Calculated properties

crystal  space group  functional  volume [Å³ per atom]
MgCaSrSi<sub>2</sub>O<sub>7</sub>  No. 4  r2SCAN+rVV10  13.1
CuBSeS  No. 9  r²SCAN  15.4
RhBe16Sn15As32  P2  r²SCAN  22.0
In<sub>2</sub>ZnCu<sub>2</sub>S<sub>5</sub>  No. 8  r2SCAN+rVV10  20.6